Simulation summary

compound; symmetry; system; functional; remark; mean ε_trans [%]
Cu₂SiO₄; I4₁/amd, #141; +1.5% [001] uniaxial strain; PBEsol; doubtful; -0.212
GeSi₇C₇Sn; P3m1, #156; +0.5% [0001] uniaxial strain; PBEsol; -; -0.069
D022 VNi₃; I4/mmm, #139; -0.5% [001] uniaxial strain; PBEsol; -; 0.173
Cr₂GaC MAX phase; P6₃/mmc, #194; +1.5% [11̄00] uniaxial strain; PBEsol; -; -0.345
CdTe; P6422; -1% uniaxial strain along [0001]; PBEsol; -; 0.440
ordered Sc₀.₅Ga₀.₅N; P4/mmm, #123; +0.8% [110] uniaxial strain; PBE; -; -0.219
L10 NiCu; P4/mmm, #123; +0.5% [110] uniaxial strain; LDA; -; -0.204
AlB₂P₃; P3m1, #156; +1% [0001] uniaxial strain; PBE; -; -0.168
LiMg₆GaO₈; P4/mmm, #123; +1% [110] uniaxial strain; PBE; -; -0.177
4H-Cu; -; +0.5% [112̄0] uniaxial strain; LDA; -; -0.180
trigonal Te; P3121; +2% uniaxial strain along [1-100]; PBE+D3(BJ); -; -0.529
AgCu₅Cl₆; P3m1, #156; +0.75% [112̄0] uniaxial strain; LDA; -; -0.303
CuZn2GaS4; I-42m; +1.5% uniaxial strain along [001]; PBEsol; -; -0.561
ordered Ge₀.₆₂₅Si₀.₃₇₅; P3m1, #156; -3.6% [0001] uniaxial strain; PBEsol; -; 0.708
In2NSb; R3m; +0.75% uniaxial strain along [11-20]; r2SCAN; -; -0.246
SnPt₂Te₆; P3̄m1, #164; -1.6% [0001] uniaxial strain; PBE+D3(BJ); -; 0.438